When hafnia [#60] (temperature: 300, grain: 20) is calculated with Boltzmann equation in PET-MAD, on a structure that the potential relaxed and DFT didn't, the off-diagonal share of the lattice thermal conductivity at 300 K in an MLIP-based BTE calculation is 3.00 %, the four-phonon scattering fraction for heat-carrying phonons at 300 K (BTE, MLIP) is 3.0 %, the cutoff MFP giving half of the total lattice thermal conductivity at 300 K by the BTE with a machine-learned force field is 36.2 nm, the lattice contribution to the a-axis thermal conductivity at 300 K (MLFF + BTE) is 14.46 W/mK, the κL along b at 300 K (BTE, MLIP) is 8.76 W/mK and the lattice contribution to the c-axis thermal conductivity at 300 K from Boltzmann transport theory with a machine learning potential (MLP) is 14.43 W/mK. Experimentally, HfO2 (phase not stated) has a thermal conductivity of 1.67 W/(m K) (311 K) and a thermal conductivity of 1.1 W/(m K) (298 K). We ran r²SCAN+rVV10 on NbBi2 [#140] and found that its computed Eg is 0.00 eV.